Calculated properties

Formula & Method & Remark & Thermodynamic energy threshold E$_{thr}$ at 0 K [eV] \\
\hline
the gas-phase dissociative ionization e⁻ + BMe2(CH2SiMe3) → BMe(CH2SiMe3) + CH3⁺ + 2 e⁻ & ωB97M-V//ωB97X-D3(BJ) & not checked against measurements & 14.22 \\
the gas-phase ion-pair formation e⁻ + NbCl4(OSiMe3) → NbCl4⁻ + OSiMe3⁺ (rearranged) + e⁻ & PBE0-D3(BJ)//ωB97X-D3(BJ) & not checked against measurements & 7.46 \\
gas-phase ion-pair formation e⁻ + TeMe(NiPr2) → TeMe⁻ + NiPr2⁺ (rearranged) + e⁻ & CCSD(T)//ωB97X-D3(BJ) & not checked against measurements & 4.74 \\
the gas-phase dissociative ionization e⁻ + Mg(NEtMe)2 → Mg(NEtMe) + NEtMe⁺ (rearranged) + 2 e⁻ & r²SCAN-D4//ωB97X-D3(BJ) & not checked against measurements & 8.08 \\